Simulation summary

## ordered Sn0.9375Ge0.0625S2(02-21) surface (R-3m, No. 166)
r2SCAN results
surface energy per unit area: 0.40 J/m^2

## SrHgPb (P63mc, No. 186)
r2SCAN+rVV10 results
modulus of rigidity: 25 GPa
Young's modulus of elasticity: 63 GPa

## BaMg2P2 (P-3m1), (10-11) surface
r2SCAN+rVV10 results
semilocal EA: 2.32 eV
semilocal ionization energy: 3.77 eV

## CaO3(100) surface (Aea2, No. 41)
G0W0@r2SCAN, with the vacuum from r2SCAN results
E_vac − E_VBM at the G0W0 level: 6.82 eV
electron affinity χ at the G_0W_0 level: 0.78 eV

## Hf3SnO8 (P-1, No. 2)
r2SCAN+rVV10 results
E_form: -3.35 eV atom⁻¹

## Gd15Bi16InO48 (R3, No. 146)
r2SCAN results
modulus of rigidity: 36 GPa
Young's modulus of elasticity: 94 GPa

## BiCuO2 (P21/m)
rev-vdW-DF2 results
E_form: -0.99 eV atom⁻¹

## NaLuTi2O6 (Pmn21, No. 31)
HSE06 results
theoretical smallest valence-to-conduction band separation at the same k-point: 4.16 eV

## Sc4TiN5 (I4/mmm, No. 139)
r2SCAN results
E_form: -2.12 eV atom⁻¹

## ordered Zn2Ge0.125Si0.875O4(22-1) surface (Cm, No. 8)
r2SCAN results
surface energy per unit area: 0.88 J/m^2

## NaNbN2 (R-3m, No. 166)
HSE06 results
theoretical energy band gap: 1.91 eV

## ordered Bi2Te2.5S0.5 (R-3m, No. 166)
HSE06+D3 results
E_form: -0.29 eV atom⁻¹

## Rb6SeI4 (R-3c, No. 167)
r2SCAN results
modulus of rigidity: 5 GPa
Young's modulus of elasticity: 12 GPa

## thortveitite-type yttrium disilicate
r2SCAN results
high-frequency dielectric constant: 3.06
wavenumber of the lowest optical phonon at the Γ point: 111 cm^-1
ω_max(Γ) with LO–TO splitting: 1146 cm^-1

## CaCo2As2 (I4/mmm)
r2SCAN results
E_form: -0.60 eV atom⁻¹

## TiGa2 (I41/amd, No. 141)
LDA results
modulus of rigidity: 81 GPa
Young's modulus of elasticity: 201 GPa

## Rh7Te10(10-1) surface (P-1, No. 2), slab: large
RPBE results
RPBE-calculated oxygen adsorption energy ΔE_O*: 1.66 eV

## ThTaN3 (Pnma), (111) surface
r2SCAN results
surface energy per unit area: 0.79 J/m^2

## Cu2GaBSe4 (I-4, No. 82), face: (1 0 1)
a search for surface states (r2SCAN) results
theoretical surface bandgap E_g: 1.29 eV

## Ba2Ta2O7 (Cmcm, No. 63), Rb_Ba defect
r2SCAN, against HSE06's band edges results
donor ionization energy ΔE_D from the conduction band edge: 3.23 eV
energy of the defect's acceptor level (E_VBM = 0): 1.17 eV
ionization energy of the deepest defect level, measured from the nearer band edge: 1.17 eV

## ordered Sn0.25Ge0.75Te (R3m, No. 160)
HSE06 with spin-orbit coupling results
HSE06 direct–fundamental gap difference including SOC: 0.00 eV
spin–orbit lowering of the HSE06 gap E_g: 0.04 eV

## Pd4Se(112) surface (P-421c, No. 114)
the study of adsorption in HSE06 (starting from r2SCAN's structures) results
energy of carbon adsorption with the Heyd–Scuseria–Ernzerhof (HSE06) functional: 2.417 eV

## BaAl4(101) surface (I4/mmm, No. 139)
r2SCAN results
work function: 2.42 eV

## Ti2CuIn (I4/mmm, No. 139)
r2SCAN+rVV10 results
E_form: -0.20 eV atom⁻¹